Simulation summary

Within DFT (r2SCAN), neutral V_Cu in trigonal SrCaCu₂P₂ (No. 164) (relative to the pure elements, supercell of 24 atoms) is found to have an E_f of 0.61 eV. Within hybrid DFT (HSE06), neutral V_S (site 3 of 3) in hexagonal La₃CrAlS₇ (No. 173) (relative to the pure elements, supercell of 24 atoms) (remark: doubtful: it includes the strain energy of another functional's geometry) is found to have an E_f of 3.67 eV. Within DFT (LDA), a neutral Sn vacancy in 2H-SnS2 (P-3m1) (27-atom cell, Sn-rich) (remark: doubtful: it includes the strain energy of another functional's geometry) is found to have an E_f of 6.15 eV. Within DFT (LDA), a tetragonal LaSnSe(100) slab (No. 139) (film thickness 6.3 Å) (remark: doubtful: it includes the strain energy of another functional's geometry) is found to have a specific surface energy of 0.98 J/m^2. The (10-10) surface of SrSn2Se3 (P-3m1) (11.1 Å film) was studied in DFT (PBEsol), where its mean NN distance equals 2.800 Å, its film thickness measured between the outermost atomic centers equals 9.880 Å and its shortest interatomic distance equals 2.614 Å. Within DFT (r2SCAN), neutral V_Hf (8-fold site) in trigonal Hf₂CoCu₃Al₂ (No. 156) (32-site supercell) is found to have a mean density of states in a window of roughly ±0.4 eV centred on EF of 0.508 states/eV per atom. Al_Co in orthorhombic CuCoSnS₄ (No. 74) (substitution level 1/4) was studied in DD-r2SCANH, where its calculated largest energy gap near the Fermi level equals 1.120 eV and its calculated E_gap (HOMO-LUMO) equals 1.120 eV. Within mBEEF, Fe11Si5 (Pm-3m) is found to have a mean density of states in a window of roughly ±0.4 eV centred on EF of 0.575 states/eV per atom, a spin polarization near the Fermi level of 56.82 % and a maximum spin magnetic moment on a single atom of 2.850 μB. monoclinic Hf₃ZrPd₄Ge₄ (No. 8) was studied in DFT (PBEsol), where its E_form equals -0.82 eV atom⁻¹. Pt_Pd in orthorhombic Mg₂YPd (No. 63) (substitution level 1/6) was studied in DFT (r2SCAN), where its mean density of states in a window of roughly ±0.4 eV centred on EF equals 0.527 states/eV per atom. Within DFT (r2SCAN), neutral V_N (site 4 of 5) in rhombohedral HfZr₃NbN₅ (No. 160) (30-site supercell) is found to have a mean density of states in a window of roughly ±0.4 eV centred on EF of 0.314 states/eV per atom. Within hybrid DFT (HSE06), orthorhombic BaZnCl₄ (No. 60) is found to have a calculated largest energy gap near the Fermi level of 6.216 eV and a calculated E_gap (HOMO-LUMO) of 6.216 eV. Within TM, monoclinic CaNi₂In₂ (No. 12) is found to have a mean density of states in a window of roughly ±0.2 eV centred on EF of 0.642 states/eV per atom. Within hybrid DFT (HSE06), a tetragonal GaAl₄N₅(100) slab (No. 82) (film thickness 10.4 Å) is found to have an electron affinity of 4.61 eV. Within DFT (PBEsol), Ag substituting for Cu in wurtzite-stannite Cu2ZnGeS4 (Pmn21) (1 in 8) is found to have an energy of substitution of 0.54 eV. Within r2SCAN+rVV10, a monoclinic CaSn₂Se₃(010) slab (No. 12) (film thickness 6.3 Å) is found to have a workfunction of 4.77 eV. Within hybrid DFT (HSE06), Sr substituting for Y in hexagonal YH3O3 (P63/m) (1 in 4) (remark: doubtful: a hybrid seldom loses a moment, so this one has probably kept a false state from its start) is found to have a calculated largest energy gap near the Fermi level of 5.425 eV, a calculated E_gap (HOMO-LUMO) of 0.000 eV, a net spin magnetic moment per cell of 0.000 μB and a maximum spin magnetic moment on a single atom of 0.000 μB. triclinic Mg₂CuAs₂O₈ (No. 2) was studied in HISS, where its calculated band gap equals 5.20 eV. A neutral Si interstitial in ZrPtSi2 (P21/m) (32-atom cell) was studied in r2SCAN+D3(BJ)-ATM+SOC, where its mean density of states in a window of roughly ±0.4 eV centred on EF equals 0.298 states/eV per atom. Within DFT (PBEsol), rocksalt SrTe is found to have an average volume per atom of 36.2 A^3/atom. orthorhombic Ta₄Co₅IrAl₆ (No. 42) was studied in SOGGA, where its mean density of states in a window of roughly ±0.4 eV centred on EF equals 0.949 states/eV per atom, its spin polarization near the Fermi level equals -5.02 % and its maximum spin magnetic moment on a single atom equals 0.649 μB. Within BEEF-vdW, cubic LaPd₄Hg (No. 216) is found to have an average volume per atom of 19.7 A^3/atom. Within hybrid DFT (HSE06), neutral Te_Zn (site 2 of 3) in monoclinic Mg₃Zn₃S₂Te₄ (No. 8) (36-site supercell) is found to have a calculated largest energy gap near the Fermi level of 1.617 eV and a calculated E_gap (HOMO-LUMO) of 1.617 eV. Neutral V_Sr in tetragonal Sr₂Pd₄AuGa₃ (No. 115) (30-site supercell) was studied in hybrid DFT (HSE06), where its mean density of states in a window of roughly ±0.4 eV centred on EF equals 0.340 states/eV per atom.